DFT results

1. tetragonal O9 Pb2 Sn1 Zr3 [No. 123]: SevenNet-l3i5 (machine-learned potential) softest optical mode frequency at q = 0 (negative if unstable) -159.6 cm-1